Within PET-OMAD-S (machine-learned potential), WTiS4 (Imma) is found to have a bulk elastic modulus of 68 GPa.

The (1 1 0) surface plane of chalcopyrite silver indium selenide (I-42d) (slab thickness = 6.4 Å) was studied in DFT-r2SCAN, where its ionization potential equals 5.9 eV.

A sheet of SnNbVS6 (Cm) (2 layers) was studied in rev-vdW-DF2, where its DOS near E<sub>F</sub> (about ±0.2 eV) equals 0.443 states/eV per atom, its electron spin polarization in an energy window around E<sub>F</sub> equals 15.64 % and its largest atomic spin magnetic moment equals 0.786 μB.

As measured, TiO2 (rutile, P42/mnm) has an electron affinity of 4 eV (single crystal, vacuum-reduced n-type, derived using Au work function 4.9 eV, Au Schottky barrier height). Within PBEsol+U, the (1 0 0) surface plane of titanium dioxide-B (slab thickness = 5.8 Å) is found to have an E<sub>vac</sub> − E<sub>CBM</sub> of 4.0 eV.